PbZn4SSe4 (I-4m2) by r²SCAN -> volume 24.7 Å^3/atom
Ni1 Ti1 V3 Zn1 (I4/mmm) by HSE06 -> volume 13.3 Å^3/atom